Calculated properties

The reaction C5H7O2* + H2 → Hacac + H* at a full inhibitor layer of acetylacetone (enol) (bound by Hacac → C5H7O2* + H*; 2.6 per nm²) on clean C54-TiSi$_2$(001) surface (1.57 nm² cell) was studied in r2SCAN+rVV10 (remark: this method missed its lab check on layers' densities and losses; from a constrained structure, not a true saddle; the slab has a lower form), where its E$_{TS}$ − E$_{IS}$, with the adsorbed state as initial state (IS) equals 0.95 eV and its TS energy relative to separated reactants equals 0.90 eV.
Within r2SCAN+rVV10, the reaction F* + Hf(MeCp)2Me(OMe) → Me* + Hf(MeCp)2F(OMe) (Hf(MeCp)2Me(OMe) = methoxo(methyl)bis(methylcyclopentadienyl)hafnium) on amorphous HfO$_2$ with a surface F density of 6.7 nm⁻² (1.19 nm² cell) (remark: this method missed its lab check on barriers; a lower path may exist; one patch of a glass that a learned potential made; the slab has a lower form) is found to have an E$_{TS}$ − E$_{IS}$, with the adsorbed state as initial state (IS) of 1.62 eV and a TS energy relative to separated reactants of -0.38 eV.
Within rev-vdW-DF2//r2SCAN+rVV10, the reaction MoOCl4 → MoOCl3* + Cl* (opening one of the surface's Si-Si bonds) on silicon (100) surface, 2×1 dimer reconstruction, with one hydrogen atom on each dimer atom (1.18 nm² cell) (remark: r2SCAN+rVV10 missed its lab check on barriers; a higher saddle may lie on the way; a spin crossing wasn't calculated; an electron probably moves on adsorption; an unconfirmed saddle; its electronic state is in doubt; the path was followed in a higher electronic state) is found to have an E$_{TS}$ − E$_{IS}$, with the adsorbed state as initial state (IS) of 1.12 eV.
The reaction Hf(NMe2)4 → C8H23HfN4* + H* (by C-H scission; Hf(NMe2)4 = tetrakis(dimethylamido)hafnium) at a full inhibitor layer of aniline (bound by aniline → C6H6N* + ½ H2; 3.3 per nm²) on bare (10-10) face of ruthenium (0.92 nm² cell) was studied in rev-vdW-DF2//r2SCAN+rVV10 (remark: not checked against measurements; an unconfirmed saddle; crowded by its periodic images; its electronic state is in doubt; r2SCAN+rVV10's magnetism here may be an artefact; the inhibitors move aside, over an unknown barrier), where its E$_{TS}$ − E$_{IS}$, with the adsorbed state as initial state (IS) equals 1.96 eV.
The reaction O-H* + MoO2(acac)2 → O-MoO2(acac)* + Hacac (MoO2(acac)2 = bis(acetylacetonato)dioxomolybdenum) at a full inhibitor layer of aniline (bound by aniline + OH* → C6H6N* + H2O; 4.5 per nm²) on a-Al$_2$O$_3$ with an OH site density of 7.2 sites/nm² (1.11 nm² cell) was studied in rev-vdW-DF2//r2SCAN+rVV10 (remark: not checked against measurements; a surface atom is drawn up, over an unknown barrier; crowded by its periodic images; from a constrained structure, not a true saddle; one patch of a glass that a learned potential made; the slab has a lower form), where its E$_{TS}$ − E$_{IS}$, with the adsorbed state as initial state (IS) equals 5.47 eV.
The reaction MoO2Br* + H2 → (MoO2Br·H2)* (with its H-H bond parted) on O-MoO$_2$Br*-bearing amorphous MoO$_3$ surface (4.1 OH per nm², representing native MoOx) formed by O-H* + MoO$_2$Br$_2$ → O-MoO$_2$Br* + HBr (1.46 nm² cell) was studied in r2SCAN+rVV10 (remark: not checked against measurements; a structure isn't fully relaxed; one patch of a glass that a learned potential made; the path was followed in a higher electronic state; the precursor's own reaction is doubtful), where its E$_{TS}$ − E$_{IS}$, with the adsorbed state as initial state (IS) equals 1.75 eV and its TS energy relative to separated reactants equals 1.68 eV.
The reaction CoCp(CO)2 → C7H4CoO2* + H* (by C-H scission; CoCp(CO)2 = dicarbonyl(cyclopentadienyl)cobalt) on bare (0001) face of cobalt (0.84 nm² cell) was studied in rev-vdW-DF2//r2SCAN+rVV10 (remark: r2SCAN+rVV10 missed its lab check on barriers), where its E$_{TS}$ − E$_{IS}$, with the adsorbed state as initial state (IS) equals 0.81 eV and its TS energy relative to separated reactants equals -1.73 eV.
Within optB88-vdW//r2SCAN+rVV10, the reaction SiMe2(C2H4CF3)(NMe2) → SiMe2(C2H4CF3)* + NMe2* (SiMe2(C2H4CF3)(NMe2) = (dimethylamino)dimethyl(3,3,3-trifluoropropyl)silane) on bare TiN(100) (1.16 nm² cell) (remark: r2SCAN+rVV10 missed its lab check on barriers) is found to have an E$_{TS}$ − E$_{IS}$, with the adsorbed state as initial state (IS) of 1.29 eV and a TS energy relative to separated reactants of -0.08 eV.
The reaction MoO2(acac)* + H2 → MoHO2* + Hacac on amorphous Ta$_2$O$_5$ carrying chemisorbed O-MoO$_2$(acac)* (from MoO$_2$(acac)2 + O-H*, Hacac eliminated), 4.7 OH per nm² (1.27 nm² cell) was studied in r2SCAN+rVV10 (remark: not checked against measurements; one patch of a glass that a learned potential made; the precursor's own reaction is doubtful; the reference surface relaxed to a lower form; the slab has a lower form), where its E$_{TS}$ − E$_{IS}$, with the adsorbed state as initial state (IS) equals 1.40 eV, its TS energy relative to separated reactants equals 1.28 eV, its ΔE$_{rxn}$ (separated reactants → adsorbed products) equals 0.08 eV, its energy of the separated products relative to the separated reactants equals 1.75 eV and its reaction energy for desorption of the gaseous product equals 1.67 eV.
The reaction RuCpEt(CO)2 → Ru(C5H5)(CO)2* + Et* (RuCpEt(CO)2 = dicarbonyl(cyclopentadienyl)(ethyl)ruthenium) on clean c-TaN(100), distorted (1.54 nm² cell) was studied in rev-vdW-DF2//r2SCAN+rVV10 (remark: r2SCAN+rVV10 missed its lab check on barriers; a structure isn't fully relaxed; its electronic state is in doubt; the ideal slab's distortion is peculiar to this cell), where its E$_{TS}$ − E$_{IS}$, with the adsorbed state as initial state (IS) equals 0.58 eV and its TS energy relative to separated reactants equals -1.95 eV.
Within ωB97M-V//r2SCAN+rVV10, the reaction MoH2(C5H5)* + H2 → MoH3(C5H5)* + H* (with that H on an atom that held the fragment) on hydroxylated monoclinic ZrO2(-111), with 4.5 bridging OH per nm², carrying the product of O-H* + MoCp2H2 → O-MoH2(C5H5)* + CpH (1.33 nm² cell) (remark: not checked against measurements; a higher saddle may lie on the way; an unconfirmed saddle) is found to have an E$_{TS}$ − E$_{IS}$, with the adsorbed state as initial state (IS) of 0.51 eV and a TS energy relative to separated reactants of 0.32 eV.
The reaction [C2H3O2]* + Hf(MeCp)2Me2 → Me* + [C2H3O2]Hf(MeCp)2Me* (Hf(MeCp)2Me2 = dimethylbis(methylcyclopentadienyl)hafnium) at a full inhibitor layer of acetic acid (bound by AcOH → C2H3O2* + ½ H2; 7.4 per nm²), less one molecule per cell, on bare W(110) (1.48 nm² cell) was studied in rev-vdW-DF2//r2SCAN+rVV10 (remark: not checked against measurements; from a constrained structure, not a true saddle; its electronic state is in doubt), where its E$_{TS}$ − E$_{IS}$, with the adsorbed state as initial state (IS) equals 4.60 eV.
Within r2SCAN+rVV10, the reaction O-H* + HfCp(NMe2)3 → O-Hf(NMe2)3* + CpH (with further changes of bonds; HfCp(NMe2)3 = (cyclopentadienyl)tris(dimethylamido)hafnium) on rutile SnO$_2$(110) with 4.7 nm⁻² terminal OH and 4.7 nm⁻² bridging OH (1.29 nm² cell) (remark: this method missed its lab check on barriers; a higher saddle may lie on the way; a lower path may exist; an electron probably moves on adsorption; sensitive to the slab's thickness) is found to have an E$_{TS}$ − E$_{IS}$, with the adsorbed state as initial state (IS) of 1.02 eV.
The reaction HfCp2Me2 → C12H15Hf* + H* (by C-H scission; HfCp2Me2 = bis(cyclopentadienyl)dimethylhafnium) on bare (110) face of molybdenum (1.12 nm² cell) was studied in RPBE//r2SCAN+rVV10 (remark: r2SCAN+rVV10 missed its lab check on barriers; a lower path may exist; other bonds change too; the adsorbed molecule has a nearly broken bond; the saddle may be that of another motion), where its E$_{TS}$ − E$_{IS}$, with the adsorbed state as initial state (IS) equals 0.08 eV.
The reaction Ru(dmbd)(CO)3 → Ru(dmbd)(CO)2* + CO (Ru(dmbd)(CO)3 = tricarbonyl(2,3-dimethylbutadiene)ruthenium) on a-Si$_3$N$_4$ with 4.3 F/nm² and 4.3 NH/nm² (1.16 nm² cell) was studied in optB88-vdW//r2SCAN+rVV10 (remark: r2SCAN+rVV10 missed its lab check on barriers; a higher saddle may lie on the way; an unconfirmed saddle; its edge-sharing tetrahedra may be unusually reactive; one patch of a glass that a learned potential made; the slab has a lower form), where its E$_{TS}$ − E$_{IS}$, with the adsorbed state as initial state (IS) equals 1.71 eV and its TS energy relative to separated reactants equals 0.75 eV.
Within HSE06-D3(BJ)//r2SCAN+rVV10, the reaction O-H* + Hf(NO3)4 → O-Hf(NO3)3* + HNO3 on native cobalt oxide, modelled as wurtzite CoO(0001) with 5.7 bridging OH/nm² (1.40 nm² cell) (remark: r2SCAN+rVV10 missed its lab check on barriers; a lower path may exist; includes a rearrangement of the surface; the adsorbed molecule has a nearly broken bond) is found to have an E$_{TS}$ − E$_{IS}$, with the adsorbed state as initial state (IS) of 1.44 eV.
The reaction O-H* + Ru(dmbd)(CO)3 → O-Ru(CO)3(dmbd·H)* (Ru(dmbd)(CO)3 = tricarbonyl(2,3-dimethylbutadiene)ruthenium) on hydroxylated hexagonal La2O3(0001), with 10.0 OH per nm² (1.20 nm² cell) was studied in HSE06-D3(BJ)//r2SCAN+rVV10 (remark: r2SCAN+rVV10 missed its lab check on barriers; a lower path may exist; other bonds change too; the slab has a lower form; the surface has many forms, and lower ones may exist), where its E$_{TS}$ − E$_{IS}$, with the adsorbed state as initial state (IS) equals 1.80 eV and its TS energy relative to separated reactants equals 0.77 eV.
Within RPBE//r2SCAN+rVV10, the reaction MoF6 → MoF5* + F* on clean (110) surface of NiAl (0.92 nm² cell) (remark: r2SCAN+rVV10 missed its lab check on barriers; a higher saddle may lie on the way; a lower path may exist; other bonds change too; the adsorbed molecule has a nearly broken bond) is found to have an E$_{TS}$ − E$_{IS}$, with the adsorbed state as initial state (IS) of 0.02 eV.
The reaction C2H5O* + H2O → EtOH + OH* at a full inhibitor layer of ethanol (bound by EtOH + OH* → C2H5O* + H2O; 3.4 per nm²) on amorphous WO$_3$ with 4.1 OH/nm² (model of the native oxide on W) (1.46 nm² cell) was studied in rev-vdW-DF2//r2SCAN+rVV10 (remark: r2SCAN+rVV10 missed its lab check on layers' densities and losses; a lower path may exist; one patch of a glass that a learned potential made), where its E$_{TS}$ − E$_{IS}$, with the adsorbed state as initial state (IS) equals 1.43 eV and its TS energy relative to separated reactants equals 0.92 eV.
Within optB88-vdW//r2SCAN+rVV10, the reaction Mo(cht)(CO)2* + H2 → Mo(cht)(CO)(H2)* + CO on AlN(0001), with NH2 on three in four of the top Al atoms and NH3 on the rest, carrying the product of Mo(cht)(CO)3 → Mo(cht)(CO)2* + CO (1.00 nm² cell) (remark: not checked against measurements; the ligand could probably leave far faster unaided; the polar slab has an unscreened field) is found to have an E$_{TS}$ − E$_{IS}$, with the adsorbed state as initial state (IS) of 1.95 eV and a TS energy relative to separated reactants of 1.83 eV.
The reaction O-H* + Hf(MeCp)2Me(OMe) → O-Hf(MeCp)2(OMe)* + CH4 (Hf(MeCp)2Me(OMe) = methoxo(methyl)bis(methylcyclopentadienyl)hafnium) on 4H-SiC(0001) with 1 ML of OH (one atop each surface Si) (0.98 nm² cell) was studied in HSE06-D3(BJ)//r2SCAN+rVV10 (remark: r2SCAN+rVV10 missed its lab check on barriers; on the hexagonally stacked one of this polytype's two terraces; the saddle may be that of another motion), where its E$_{TS}$ − E$_{IS}$, with the adsorbed state as initial state (IS) equals 1.25 eV and its TS energy relative to separated reactants equals 0.37 eV.
The reaction Si(OH)(OtBu)3 → C12H27O4Si* + H* (by C-H scission; Si(OH)(OtBu)3 = tris(tert-butoxy)(hydroxy)silane) on bare (111) face of copper (1.48 nm² cell) was studied in RPBE//r2SCAN+rVV10 (remark: r2SCAN+rVV10 missed its lab check on barriers), where its E$_{TS}$ − E$_{IS}$, with the adsorbed state as initial state (IS) equals 1.96 eV and its TS energy relative to separated reactants equals 2.75 eV.
Within rev-vdW-DF2//r2SCAN+rVV10, the reaction O-H* + Hf(NMe2)4 → O-Hf(NMe2)3* + HNMe2 (with further changes of bonds; Hf(NMe2)4 = tetrakis(dimethylamido)hafnium) on GaN(0001) with 3/4 ML OH and 1/4 ML H$_2$O on the top-layer Ga atoms (1.05 nm² cell) (remark: r2SCAN+rVV10 missed its lab check on barriers; a lower path may exist; a lower, reacted state exists; the polar slab has an unscreened field; the slab has a lower form) is found to have an E$_{TS}$ − E$_{IS}$, with the adsorbed state as initial state (IS) of 0.29 eV.
The reaction Mo(PhEt)2 → Mo(PhEt)* + PhEt (Mo(PhEt)2 = bis(ethylbenzene)molybdenum) on α-cristobalite SiO2(101) with 4.9 single silanols per nm² (1.63 nm² cell) was studied in r2SCAN+rVV10 (remark: this method missed its lab check on barriers; a lower path may exist; the products lie above the transition state), where its E$_{TS}$ − E$_{IS}$, with the adsorbed state as initial state (IS) equals 2.47 eV and its TS energy relative to separated reactants equals 1.45 eV.
Within optB88-vdW//r2SCAN+rVV10, the reaction MoH(C5H5)2* + H2 → MoH2(C5H5)* + CpH on Cu2O(100) with 5.6 bridging OH per nm² (a model of copper's native oxide), carrying the product of MoCp2H2 → MoH(C5H5)2* + H* (1.43 nm² cell) (remark: not checked against measurements) is found to have an E$_{TS}$ − E$_{IS}$, with the adsorbed state as initial state (IS) of 2.04 eV, a TS energy relative to separated reactants of 1.93 eV, a ΔE$_{rxn}$ (separated reactants → adsorbed products) of 0.53 eV, an energy of the separated products relative to the separated reactants of 1.59 eV and a reaction energy for desorption of the gaseous product of 1.06 eV.